DFT results

[PBEsol] Si₃Ge₃N₈ (space group R3, no. 146), +4.5% uniaxial strain along [0001]: calculated energy gap = 2.38 eV
[PBEsol] AgBiS₂ (silver bismuth sulfide) (space group R3̄m, no. 166), +3.6% uniaxial strain along [11-20]: strain energy = 5.469 meV/atom, tension-positive uniaxial stress = 2.289 GPa
[PBE] Au₄Cd (space group R3̄m, no. 166): calculated energy gap = 0.00 eV
[LAK] Al₄TeSeS₂ (space group P3m1, no. 156), at 6 GPa: me* = 0.63 m₀